Simulation summary

r2SCAN+rVV10 gives double perovskite NbAlSr₂O₆ an enthalpy of formation of -3.37 eV atom⁻¹.